{"compound": "rock-salt LaSb", "space_group": "Fm-3m", "system": "+1.5% biaxial strain in the (001) plane", "method": "PBEsol", "average band velocity magnitude at EF [10⁵ m/s]": 5.924, "strain energy per atom [meV/atom]": 7.040, "average in-plane stress (σxx + σyy)/2 (tensile > 0) [GPa]": 2.107}
{"compound": "rhombohedral InN₅Sc₄", "space_group": "#166", "system": "-0.75% uniaxial strain along [11-20]", "method": "r2SCAN", "remark": "doubtful", "electron effective mass m* [m0]": 0.41}